1. the aqueous cleavage of the Mo-O bond of MoO2(OH)-OMoO2OH (a cluster model of MoO3) by F⁻, 2 further explicit waters, etchant at 1 mol/L, an alternative to the lowest path found, a path on which the metal first binds the new group: ωB97M-V/SMD//B3LYP-D4 (remark: this method missed its lab check; the metal has fewer neighbors than in many solids, so may react far more easily than its film; the metal may hold too few waters; ωB97M-V's barriers on metals are below measured ones; forms with a further bridge, which can be much lower, were left out) Gibbs energy barrier at 25 °C (largest rise from the reactants or any minimum reached first) 46.2 kJ/mol
2. C-doped antipolar Pbca Hf0.5Zr0.5O2 (3.12% of anion sites) with charge-compensating vacancies on 3.12% of the O sites, fully relaxed Hf16Zr16C2O60 supercell, one special quasi-random structure: r2SCAN (remark: not checked against measurements) shortest edge of the pseudocubic cell 5.057 Å, middle edge of the pseudocubic cell 5.104 Å, longest edge of the pseudocubic cell 5.229 Å
3. atomic fluorine occupying a subsurface interstice of the stepped Ir(211) facet, F adlayer at 9.6 at./nm² (7 at./cell), most weakly held atom buried at its energetically preferred site 2.15–4.3 Å down, rest of the layer still on the surface: rev-vdW-DF2 height of F above the clean surface's top atoms -3.53 Å, distance from F to the nearest Ir 2.03 Å, distance from F to the nearest other F of the layer 5.14 Å, Bader charge of F -0.62 e
4. the gas-phase abstraction Ga(CH3)3 + F → Ga(CH2)(CH3)2 + HF: transition-state theory with Eckart tunneling on r2SCAN-D4//ωB97X-D3(BJ) (remark: in ωB97M-V at 300 °C it's limited by collisions, so only an upper bound; overstated, as the saddle lies below the reactants; the pair may be trapped as a complex) log10 of the rate constant in cm³ molecule⁻¹ s⁻¹ (100 °C, high-pressure limit) -9.3, log10 of the rate constant in cm³ molecule⁻¹ s⁻¹ (200 °C, high-pressure limit) -9.2, log10 of the rate constant in cm³ molecule⁻¹ s⁻¹ (300 °C, high-pressure limit) -9.2, log10 of the rate constant in cm³ molecule⁻¹ s⁻¹ (400 °C, high-pressure limit) -9.1
5. regular Si atom (as a self-trapping site) near the interface of amorphous HfO2 on amorphous SiO2, distance to interface 1 = 2.2 Å, in a-SiO2, O coordination number 4: HISS (remark: one site in one model; one charge is only metastable; the same calculation in HSE06 missed its lab check) transition level above valence band of amorphous HfO2 (0/-1) 6.53 eV
6. CuAl2 [I4/mcm], random substitution of aluminum by germanium, mean over directions with stationary atoms, defect-to-lattice-site ratio 2.9:100, or 4% of the aluminum positions: LDA + Kubo-Greenwood on PBEsol geometries residual resistivity 4.5 μΩ cm, residual resistivity per defect concentration 1.6 μΩ cm per % of sites
7. amorphous In-Ga-O with In:Ga = 1:5, Ga atom (bonded to 4 O at 1.82 to 1.89 Å) (the 2nd highest in coupling of 4 such), non-defective cell, melt-quench realization 4: LAK on r2SCAN geometries (remark: such values missed their lab check; a learned potential made the glass) quadrupole coupling C_Q of ⁷¹Ga 13.9 MHz
8. aqueous-phase [Hf(C4H4O5)(H2O)5]2+, dodecahedral, singlet, ligand bound by 1 alcohol O and 2 carboxyl O, protonated at carboxyl O; ligand, in any protonation state: L-malate: ωB97M-V/SMD//B3LYP-D4 with no outer waters Wiberg bond order from Hf to the ligand's alcohol O 0.81, lowest Wiberg bond order from Hf to the ligand's carboxyl O 0.35, highest Wiberg bond order from Hf to the ligand's carboxyl O 0.51, lowest Wiberg bond order from Hf to water 0.32, highest Wiberg bond order from Hf to water 0.40
9. surface-hydroxylated α-Al2O3(0001) with bridge-bonded OH at an areal density of 15.3 nm⁻², band of the Al-O stretch of OH bonded to two Al (mixed with the rock of CH3 bonded to Si; antisymmetric Si-C stretch of CH3 bonded to Si; one mode per cell) at the reacting site before the step O-SiMe3* + ZnEt2 → O-ZnEt* + SiMe3Et (earlier: SiMe3(NMe2) binds at O-H and loses NMe2 as HNMe2), 1.4 nm² supercell: PBEsol (remark: not checked against measurements; rough, from few k-points) infrared intensity (per cell, summed over both in-plane directions) 0.9 km/mol
10. HfZrO4 [Pc], (Mg_Hf + W_Hf) complex, polar orthorhombic phase, Hf and Zr in alternate (001) planes, charge -1, spin 1/2, about C1 symmetry, nucleus: W with 7 O at 1.92 to 2.27 Å, part of the defect and with the most spin: HSE06 net spin on the atom (in its Voronoi cell) 0.754 electrons, net s spin on the atom (in its PAW sphere) 0.041 electrons, net p spin on the atom (in its PAW sphere) 0.003 electrons, net d spin on the atom (in its PAW sphere) 0.737 electrons
11. amorphous Ga-Zn-O with Ga:Zn = 1:2, Zn atom (with a share of the trapped electrons; neighbours O at 1.99, 2.01 and 2.11 Å; nearest metal Zn at 2.53 Å; 1.3 Å from the defect) at an O vacancy (charge 0; the missing O was bonded to 1 Ga and 2 Zn; nearest metals Zn at 1.3 Å, Ga at 1.6 Å, Zn at 1.7 Å, Zn at 3.4 Å and Ga at 3.5 Å): LAK on r2SCAN geometries (remark: such values missed their lab check; a learned potential made the glass) quadrupole coupling C_Q of ⁶⁷Zn -17.6 MHz, field-gradient asymmetry η 0.41
12. baddeleyite-type HfO2, (Nb_Hf + H_i) complex, overall spin moment 0 μB when the defect charge is +2, 1 μB when it is +1, metastable arrangement when it is +1: r2SCAN (remark: the pair isn't bound at some charges) mass-weighted displacement ΔQ between the charge states (+2/+1) 1.29 amu^½ Å, largest displacement of an atom between the charge states (+2/+1) 0.11 Å